First-principles data

At the HSE06 on r²SCAN geometries level, an O atom (bonded to 2 Ga and 1 Zn; 3.09 Å from the defect) at interstitial H (charge -1; as H on metal; nearest metals Ga at 1.7 Å, Ga at 1.8 Å, Ga at 2.5 Å, In at 2.8 Å and Ga at 3.2 Å) in a-InGaZnO4 obtained at a quenching rate of 270 K ps⁻¹ (remark: such values missed their lab check; a learned potential made the glass; usually not the lowest form at this charge; includes a lasting rearrangement of the glass) shows a quadrupole coupling C_Q of ¹⁷O of 5.74 MHz.